DFT results

diffusion of the interstitial N along the Σ5 (310)[001] symmetric tilt grain boundary in θ-CuAl2 | r2SCAN meta-GGA (remark: not checked against measurements) | E_m along [001] 1.33 eV | E_m along [1-30] 2.59 eV | lowest-direction migration energy relative to bulk -0.44 eV | migration barrier in the easiest direction minus the bulk's, plus the segregation energy -0.60 eV
N vacancy decorated with 2 H atoms in the interfacial region of Si₃N₄ on Si(001), d_int = 2.1 Å (in a-Si₃N₄, from interface #1) | r2SCAN meta-GGA (remark: one site in one model; the defect moves or rebonds away from this site; includes a wider rearrangement of the stack; not checked against measurements) | energy to remove 2 H atoms to the free-atom limit, Fermi level at the top of the Si valence band 5.16 eV | binding energy vs. 2 free H atoms (bound if > 0), Fermi energy at the centre of the Si gap 5.92 eV | E_b(2 H), free-atom reference, positive if bound, E_F at E_C(Si) 6.68 eV
tetragonal Al₃Zr (zirconium trialuminide) (#139), vacancy–O defect pair (V_Al–Oᵢ), Al vacancy on Wyckoff position 4e, D023 type | PBEsol + defect scattering theory (remark: not checked against measurements) | direction-averaged residual resistivity per atomic percent in the dilute limit 51.9 μΩ cm per at.%
formation of CCHCHCC* and adsorbed atomic carbon from CCHCHC(C)C* on iridium (211) precovered with O at an areal density of 3.7 at./nm², 1.09 nm² surface supercell | r²SCAN+rVV10//rev-vdW-DF2 (remark: not checked against measurements) | energy change of the surface reaction, each species adsorbed on its own -0.11 eV